Q: What does r²SCAN+D3(BJ) give for W3S5Se (P3m1)?
A: The ΔH_f is -0.9 eV/atom.

Task: estimate the r²SCAN+D3(BJ) result for C₁₆H₄Cl₄N₄ (#2) (-0.5% biaxial strain parallel to (010)).
Answer: a 5.721 angstrom, lattice parameter b 6.156 angstrom, cell parameter along the c axis 10.35 angstrom, ρ 1.875 g/cm³, mean nearest-neighbour distance 1.318 angstrom and shortest bond length from H to its first coordination sphere 1.081 angstrom

Q: What does r²SCAN give for AsB₈P₆Sb (#38)?
A: The m_e* is 0.30 m_0.

Task: estimate the r²SCAN+D3(BJ) result for Ag₂CdS₂Se₂Si (#5) (under uniaxial strain of +1.6% in the [010] direction).
Answer: m_e* 0.17 m_0

Task: estimate the GGA-PBEsol result for Cu₇Si₂ (#164) (pressurized to 12 GPa).
Answer: cell volume per atom 11 Å3/atom

Task: estimate the mBJ result for Ge₅SeSnTe₅ (#8) (under uniaxial strain of -1.5% in the [001] direction).
Answer: calculated energy gap 0.5 eV

Q: What does HSE give for B₂Ba₂MnO₆ (#166) (remark: not the ground state)?
A: The net spin moment is 0.5 μB/atom.

Task: estimate the MACE-MPA-0 (machine-learned potential) result for CoMnNi₁₄ (#38).
Answer: G_Hill 90.17 GPa, Young's modulus E in the Hill approximation 234.9 GPa, Hill-averaged Poisson ratio 0.302, longitudinal wave velocity of the polycrystalline aggregate 6.011 km/s, transverse wave speed c_T in a polycrystalline solid 3.199 km/s and θ_D from elastic constants 478.2 K